clean (111) surface of copper in comparison with amorphous InGaZnO$_4$ bearing 6.9 OH per square nanometer, initial uptake of HfCl4 with no inhibitor, precursor pressure of 10 Pa by transition-state theory on rev-vdW-DF2//r2SCAN+rVV10 (no better than guessing on published processes) (remark: this method missed its lab check on sticking probabilities; first steps on ideal surfaces, not a film's selectivity; one patch of a glass that a learned potential made; the limits are for a further step that takes 1 s or no time; the slab has a lower form; this approach missed its lab check on selectivity; uptake on InGaZnO4 may be too high) → lower bound on log10 of the ratio of uptake rates, Cu(111) to InGaZnO$_4$, at 150 °C -8.8, lower bound on log10 of the ratio of uptake rates, Cu(111) to InGaZnO$_4$, at 250 °C -10.2, lower bound on log10 of the ratio of uptake rates, Cu(111) to InGaZnO$_4$, at 350 °C -11.1, upper limit of log10 of the uptake rate on Cu(111) over that on InGaZnO$_4$ at 150 °C 0.0, upper limit of log10 of the uptake rate on Cu(111) over that on InGaZnO$_4$ at 250 °C 0.0, upper limit of log10 of the uptake rate on Cu(111) over that on InGaZnO$_4$ at 350 °C -0.1